Computed values

With r²SCAN, we obtain for interstitial O near the interface of HfO2/SiO2 on Si(110) (1.1 Å into the amorphous HfO2 from interface 3, the second interface of SiO2 with HfO2, bonded to 3 Hf + 1 O at charge 0, bonded to 2 Hf at charge -2) (remark: one site in one model; one charge is only metastable; the same calculation in HSE06 missed its lab check) a trap energy E_T − E_V for the 0/-1 transition, referenced to the Si valence band of -0.95 eV.
Calculations on a C atom (in CH3; bonded to 3 H, and to Si of the surface) of reacted HfCp2Me2 (split into C11H13FHf (with F from the slab, with no bond to the surface) and CH3 (on Si)) on β-Si₃N₄(0001) carrying 6.0 F nm⁻² and 6.0 NH nm⁻² (0.67 nm⁻² coverage) with HSE06 ΔSCF on r2SCAN+rVV10 geometries (remark: not checked against measurements; other products may be lower) yield a core-level C 1s binding-energy shift (relative to C bonded to 3 H and Hf in gaseous HfCp2Me2) of 0.98 eV.
With RPBE ΔSCF on r2SCAN+rVV10 geometries, we obtain for a Ge atom (bonded to 4 O, and to Cu of the surface) of intact adsorbed Ge(OMe)4 on bare Cu(111) slab (1.14 nm⁻² coverage) (remark: not checked against measurements; a 3p hole stands in for the 3d one; at best metastable, as a reacted form is lower) a core-level Ge 3d5/2 binding-energy shift (relative to Ge bonded to 4 O in gaseous Ge(OMe)4, after adding the adsorbate-free surface's work function) of -2.87 eV.
With transition-state theory with Eckart tunneling on r2SCAN-D4//ωB97X-D3(BJ), we obtain for CoCl₂ + H₂O → CoH(OH)Cl₂ (gas phase, oxidative addition) (remark: the same calculation in ωB97M-V missed its lab check on rates; needs a change of spin, so may be far slower; may be far slower at low pressure; a path in another spin may be far faster) a log10 k_∞ (cm³ molec⁻¹ s⁻¹, doublet PES, T = 100 °C) of -36.6, a log10 k_∞ (cm³ molec⁻¹ s⁻¹, doublet PES, T = 200 °C) of -31.5, a log10 k_∞ (cm³ molec⁻¹ s⁻¹, doublet PES, T = 300 °C) of -28.0 and a log10 k_∞ (cm³ molec⁻¹ s⁻¹, doublet PES, T = 400 °C) of -25.6.
Calculations on the breakup of surface-bound ScCl₃ into an adsorbed ScCl₂ fragment and one chlorine adatom on the scandium/silicon-terminated (010) face of ScSi (c the shortest axis, b the longest) with optB88-vdW//rev-vdW-DF2 (remark: this method puts whole depositions too far uphill) yield a ΔE of reaction with adsorbates at infinite separation of 0.62 eV.
Calculations on a F_O-Y_Zr pair in tetragonal zirconium orthosilicate (ZrSiO₄) [I4₁/amd] (most stable configuration of each charge state) with HSEsol (remark: one charge would lose its carrier to a band; not checked against measurements) yield a (+/0) donor level above the valence band of -0.02 eV, a d(E_T − E_V)/dp, +1/0 level of -6 meV/GPa and a pressure dependence of the (+1/0) level depth below E_C, d(E_C − E_T)/dP of 31 meV/GPa.
Calculations on an added Cl atom (bonded to 3 Ti at 2.46 to 2.60 Å and 2 Zr at 2.49 to 2.53 Å; 1.6 Å into the orthorhombic Hf0.5Zr0.5O2 from the electrode's outer plane that the polarization points towards) at Cl on O's site (1.6 Å into the orthorhombic Hf0.5Zr0.5O2 from the electrode's outer plane that the polarization points towards) in a stack of TiN(111)–Hf₀.₅Zr₀.₅O₂–TiN(111) sandwich structure with Hf₀.₅Zr₀.₅O₂ in the orthorhombic phase with LAK ΔSCF on r2SCAN geometries (remark: atoms' shifts narrowly missed their lab check; one small model of the interface; includes a wider rearrangement of the stack; atoms move off their sites; the stack's own moments are left out; the oxide's binding energies are probably too high) yield a Cl 2p3/2 core-electron binding energy (CEBE) from the Fermi level, with one-line calibration to experiment of 201.25 eV.
Calculations on a Cl_C-Ga_Si pair in 4H-silicon carbide [P6₃mc] (4H polytype, charge -1, spin 1/2, on the hexagonal site of C and the hexagonal site of Si, about C1 symmetry, nucleus: C with 4 Si at 1.84 to 1.89 Å, 1.84 Å from the atom with the most spin) with DD-PBE0 on HSE06 geometries yield a ¹³C Fermi contact term a of 20.8 MHz, a ¹³C anisotropic hyperfine parameter b (A∥ = a + 2b) of 2.88 MHz and an integrated spin magnetization in the atom's Voronoi volume of 0.034 electrons.
With HSE06, we obtain for In on Al's site near the interface of Al2O3 on As-terminated In0.5Ga0.5As(001) (0.2 Å into the amorphous Al2O3 from interface 1, the upper As-terminated (001) face of In0.5Ga0.5As against Al2O3, at a site bonded to 1 As + 4 O) (remark: one site in one model; shallow levels aren't counted; includes a wider rearrangement of the stack) an equilibrium trap charge state with the Fermi level at E_v of In₀.₅Ga₀.₅As of 0.00 e and a favored charge state under n-type-limit conditions, E_F = E_C of In₀.₅Ga₀.₅As of -1 e.
With PBEsol on HSE06 geometries, we obtain for a C_O-Hf_Zr pair in baddeleyite (zirconium oxide) (charge +3, spin 1/2, on the O site with 3 Zr at a mean 2.09 Å, about C1 symmetry, nucleus: Zr with 7 O at 2.09 to 2.23 Å, 2.92 Å from the atom with the most spin) a quadrupolar coupling constant of ⁹¹Zr of 25.9 MHz and an integrated spin magnetization in the atom's Voronoi volume of 0.013 electrons.
With LDA, we obtain for In₂S₃ bilayer (α-In₂Se₃ type) with the upper layer fourfold side down on the lower layer fourfold side up, sliding from AcBbA BcCaB to AcBbA CaAbC (compressive normal stress of 4 GPa across the layers, letters run bottom to top, capital letters denote anions) (remark: not checked against measurements; a layer's own planes slip at some shifts, so it may keep its form only by symmetry) a fixed lattice constant (a = a_monolayer) of 3.824 Å, a change in the electrostatic potential offset (upper vacuum plateau minus lower) of -34.5 mV and a magnitude of ΔP_2D/2 on switching (out-of-plane dipole per unit area) of 0.153 pC/m.
With HSE06, we obtain for Au_Ga in zinc-blende gallium(III) phosphide (charge -1, spin 1/2, about Cs symmetry, nucleus: P with 3 Ga at 2.33 to 2.35 Å and 1 Au at 2.42 Å, with the most spin) an integrated spin magnetization in the atom's Voronoi volume of 0.287 electrons, a spin-up minus spin-down s occupation in the atom's PAW sphere of 0.016 electrons, an atomic p spin population ρ_p (PAW sphere) of 0.160 electrons and a d-projected spin magnetization within the atom's PAW sphere of -0.001 electrons.
With r²SCAN, we obtain for a free-standing (100) slab, 0.44 nm thick, of cubic osmium monosilicide (OsSi) [Pm3̄m] (3-layer slab, Si-terminated on both sides) (remark: not checked against measurements) a formation energy per atom relative to the bulk compound at 0 K (chemical potential of excess atoms taken from silicon in the diamond structure) of 0.712 eV per atom and an excess energy per unit nominal surface area at 0 K with diamond-structure silicon as the reference for surplus atoms of 1.98 J/m^2.
With r2SCAN molecular dynamics, we obtain for the Hf primary knock-on atom (PKA) in hafnium dioxide (HfO₂) (monoclinic baddeleyite, a < b < c, β = 99°, bonded to 7 O, 192-atom supercell at 0 K, recoil along [-0.6 -0.44 1], 25° from pointing at a bonded neighbour, impact parameter 0.9 Å to the O atom 2.0 Å ahead, single trajectory at 17.2 eV recoil energy) (remark: may be off, as a trajectory didn't conserve energy well) an instantaneous KE of the primary recoil (t = 94.81 fs) of 1.10 eV, an instantaneous KE of the primary recoil (t = 139.81 fs) of 1.73 eV, an instantaneous KE of the primary recoil (t = 207.31 fs) of 1.85 eV, an instantaneous KE of the primary recoil (t = 308.55 fs) of 0.13 eV and an instantaneous KE of the primary recoil (t = 462.3 fs) of 0.00 eV.
With HSE06-D3(BJ)//r2SCAN+rVV10, we obtain for the reaction H2Se(g) → SeH* + H* (dissociative adsorption; SeH goes to the Ga atom and H to the As atom) at two bonded surface atoms (bare Ga and bare As) on bare GaAs(110) surface (in-plane supercell area 1.35 nm²) (remark: not checked against measurements) a reactant adsorption energy (negative if bound) of -1.03 eV and a ΔE_rxn from the separated reactants to the product of -1.28 eV.
With RPBE on r2SCAN geometries, we obtain for In on Ti's site in TiSi [Pnma] (rich limits set by the pure elements or spontaneous vacancies, ignoring other compounds) (remark: not checked against measurements) a heat of solution of bulk indium at the Ti-rich limit of 4.11 eV and a heat of solution of bulk indium at the Si-rich limit of 2.63 eV.